[transition-state theory on r²SCAN+rVV10] (101) surface of α-cristobalite SiO₂ at a coverage of 4.9 NH₂ nm⁻², tetrakis(ethylmethylamido)hafnium adsorbed, 1.63 nm² cell (remark: not checked against measurements; the slab has a lower form; the surface is metastable, as it has a lower form): log10 k_des (k_des in s⁻¹) for desorption of the intact molecule at 150 °C = 11.5